Q: What does RPBE on rescaled r2SCAN geometries give for a free-standing 1.15 nm diameter [110] nanowire of Cu in Fm-3m (23 atoms per repeat, 300 K, current along the wire) (remark: not checked against measurements)?
A: The conductance in the ballistic limit (Fermi energy shifted by -0.2 eV) is 16.5 G₀, the conductance in the ballistic limit (Fermi energy shifted by -0.1 eV) is 15.2 G₀, the conductance in the ballistic limit (Fermi energy shifted by +0.1 eV) is 15.8 G₀ and the conductance in the ballistic limit (Fermi energy shifted by +0.2 eV) is 15.4 G₀.

Task: estimate the r2SCAN on r2SCAN+rVV10 geometries result for an N atom (in F4H3MoN2; bonded to 2 H and N; donating an H bond to F) of the adsorbed product of the step N-MoF5* + N2H4 → N-MoF4(NHNH2)* + HF (earlier: MoF6 binds at N-H and loses F as HF) on NH2/NH-terminated β-Si3N4(0001) with 6.0 NH2 nm⁻² and 6.0 NH nm⁻² (coverage 0.67 per nm²) (remark: the product may have lower forms).
Answer: Bader charge on N in the ground state -0.74 e, QTAIM charge of N in the presence of the core hole, including the hole's charge -0.93 e and ΔN_Bader of the adsorbate (core-hole state minus ground state, overestimates charge transfer) 0.27

Task: estimate the hybrid DFT (HSE06) result for the tetragonal (P42/nmc) phase of ZrO2 with cation-site Nb on 6.25% of cation sites and anion-site N on 3.12% of anion sites (stress-free, one quasi-random Zr30Nb2O62N2 cell) (remark: not checked against measurements).
Answer: computed energy gap (counting any defect levels) 4.88 eV

Q: What does HSE06 on r2SCAN geometries give for a Ga atom (bonded to 4 O; 3.40 Å from the defect) at interstitial H (charge +1; as a hydroxyl; nearest metals Zn at 2.5 Å, Zn at 2.6 Å, In at 2.6 Å, In at 2.6 Å and In at 2.8 Å) in amorphous In-Ga-Zn-O (In:Ga:Zn = 5:1:6) (remark: such values missed their lab check; a learned potential made the glass)?
A: The ⁷¹Ga QCC (C_Q) is 23.9 MHz.